{"formula": "niobium(IV) selenide (NbSe2)", "case": "nanosheet, uniaxially strained by -1% along a shortest lattice vector", "xc": "GGA-PBE", "calculated band gap [eV]": 0.00}
{"formula": "selenium monosulfide (SeS)", "sg": "No. 3", "xc": "PET-OMat-S+D3(BJ) (machine-learned potential)", "volume per atom [A^3/atom]": 24.4}
{"formula": "ordered Sc0.5In0.5N", "sg": "No. 160", "xc": "GGA-PBE", "remark": "without LO-TO splitting", "maximum zone-center phonon frequency (no LO-TO splitting) [cm^-1]": 570}
{"formula": "MoSTe", "sg": "No. 160", "case": "under uniaxial strain of -1% in the [1-100] direction", "xc": "rVV10", "volume per atom [A^3/atom]": 21.8}
{"formula": "ordered Ag3CrO4Br0.5Cl0.5", "sg": "No. 99", "case": "under uniaxial strain of -3% in the [100] direction", "xc": "LDA", "volume per atom [A^3/atom]": 14.8}
{"formula": "Si5C3Ge2", "sg": "I-4m2", "case": "-0.8% biaxial strain in the (001) plane", "xc": "GGA-PBEsol", "mean density of states in a window of roughly ±0.2 eV centred on EF [states/eV per atom]": 0.231, "average in-plane normal stress (+ tensile, − compressive) [GPa]": -1.622}
{"formula": "ordered Ge0.125Si0.875", "sg": "No. 6", "case": "under uniaxial strain of -2.4% in the [001] direction", "xc": "r²SCAN", "remark": "without LO-TO splitting", "maximum zone-center phonon frequency (no LO-TO splitting) [cm^-1]": 518}
{"formula": "InBi3Se3Te3", "sg": "No. 160", "xc": "PBE+D3(BJ)", "crystal density [g/cc]": 7.532, "mean nearest-neighbour distance [angstrom]": 2.959, "lattice constant a [angstrom]": 4.243, "lattice parameter c [angstrom]": 57.76, "average distance from the In site to its 6 nearest neighbors [angstrom]": 3.006}